First-principles data

## AuPt4Fe5 (P4/m), (111) surface
r2SCAN meta-GGA results
work function: 4.46 eV

## Nb6O (Fddd), (012) surface
r2SCAN meta-GGA results
work function: 3.90 eV

## GaMo5 (P-3m1), (01-11) surface
r2SCAN meta-GGA results
work function: 4.14 eV

## AlRuFe2Sc2 (Cmcm), (001) surface
r2SCAN meta-GGA results
work function: 3.34 eV

## Au2Pt3Mg3B (C2/m), (001) surface
r2SCAN meta-GGA results
work function: 4.55 eV

## Mn2C (P-31m), (10-11) surface
r2SCAN meta-GGA results
work function: 3.65 eV

## Ca2CuSi3 (P6/mmm), (10-11) surface
r2SCAN meta-GGA results
work function: 3.38 eV

## LaSiC6 (P2/m), (001) surface
r2SCAN+D4 results
work function: 3.51 eV

## TaZrC2 (P63/mmc), (11-28) surface
r2SCAN meta-GGA results
work function: 3.58 eV

## GaBeTi (P63/mmc), (11-20) surface
r2SCAN meta-GGA results
work function: 4.75 eV

## Sc4SeS2 (R-3m), (10-17) surface
r2SCAN meta-GGA results
work function: 3.11 eV

## GaHf (Cmcm), (101) surface
GGA-PBEsol results
work function: 4.66 eV